Computed values

With harmonic transition-state theory on r2SCAN+rVV10//rev-vdW-DF2, we obtain for the reaction SiFI2* → SiI2* + F* on Si-terminated C49-TiSi2(021) (axes a < c < b) (remark: the same calculation in rev-vdW-DF2 missed its lab check on barriers; an adsorbate has partly split; the surface itself rearranges; only an estimate, as no saddle converged) a common logarithm of the rate constant of the back reaction in s⁻¹ per site, at 300 °C and unit coverages of 4.7.
Calculations on Ti(NH3)Br(a) → TiBr(a) + NH3(a), TiN(100), N/Ti termination with harmonic transition-state theory on rev-vdW-DF2 (remark: this method missed its lab check on barriers; a lower minimum than the products' lies just after the saddle) yield a common logarithm of the rate constant of the back reaction in s⁻¹ per site, at 300 °C and unit coverages of 10.8.